Calculated properties

LAK on r2SCAN geometries gives a Ga atom (bonded to 4 O; 3.34 Å from the defect) at interstitial H (charge -1; as a hydroxyl; nearest metals Zn at 2.4 Å, In at 2.6 Å, In at 3.0 Å, Ga at 3.2 Å and Ga at 3.2 Å) in a-InGaZnO4 at a low density of 5.24 g/cm³ (remark: such values missed their lab check; a learned potential made the glass; metals trap two of the electrons, and in HSE06 such forms are almost never as stable as charge +1; includes a lasting rearrangement of the glass; the sign means little, as η is near 1) a ⁷¹Ga quadrupolar coupling constant C_Q of 14.9 MHz.

LAK on r2SCAN geometries gives a Ga atom (neighbours O at 1.87, 1.88, 1.92, 1.94 and 2.22 Å; nearest metal Ga at 2.81 Å; 2.31 Å from the defect) at an O vacancy (charge +2; the missing O was bonded to 3 Ga; nearest metals Ga at 2.2 Å, Ga at 2.3 Å, Ga at 2.7 Å, Ga at 3.3 Å and Ga at 3.8 Å) in Ga2O3 in the amorphous phase (remark: such values missed their lab check; a learned potential made the glass) a ⁷¹Ga quadrupolar coupling constant C_Q of 27.1 MHz and an asymmetry parameter η of the electric field gradient tensor of 0.36.